Simulation summary

1. Ti2Sn3S7Se3 in P3m1, -0.75% uniaxial strain parallel to [11-20]: rVV10 minimum optical phonon frequency ω_min at the Γ point (imaginary modes negative) 15.03 cm^-1